Ti5Hg3B4CN [P3m1]
functional: r2SCAN
cell volume per atom: 13 A^3/atom